Computed values

Crystal, Symmetry, Functional, Result
C2H8BiGeNS4, P21, r²SCAN+rVV10, bismuth 6p occupation number per atom 1.9; mean energy of the filled bismuth 6p states measured from the valence band edge -2.94 eV; germanium 4s occupation number per atom 1.2; mean energy of the filled germanium 4s states measured from the valence band edge -9.72 eV; germanium 4p occupation number per atom 1.9; mean energy of the filled germanium 4p states measured from the valence band edge -5.11 eV
Pa2Br8F, Immm, r²SCAN+rVV10, fluorine 2p occupation number per atom 5.3; mean energy of the filled fluorine 2p states measured from the Fermi level -7.29 eV
Tl2MnCl6, Fm-3m, r²SCAN+U+rVV10, thallium 6s occupation number per atom 2.0; mean energy of the filled thallium 6s states measured from the valence band edge -2.54 eV; thallium 6p occupation number per atom 0.7; manganese 3d occupation number per atom 5.0; mean energy of the filled manganese 3d states measured from the valence band edge -4.07 eV; chlorine 3p occupation number per atom 5.4
ScRh6Ir, Fm-3m, DFT-r2SCAN, scandium 3d occupation number per atom 1.8; mean energy of the filled scandium 3d states measured from the Fermi level -2.98 eV; rhodium 4d occupation number per atom 8.2; mean energy of the filled rhodium 4d states measured from the Fermi level -2.93 eV; iridium 5d occupation number per atom 7.8; mean energy of the filled iridium 5d states measured from the Fermi level -3.46 eV